HSE06 gives AlF3 (R3) a calculated E_g^dir of 8.65 eV. As measured, AlF3 (R-3c) has a band gap of 11.0 eV (approximate value).
r²SCAN+U gives Cu3 La2 O7 Sr1 (Pbam) a calculated E_g^dir of 1.43 eV.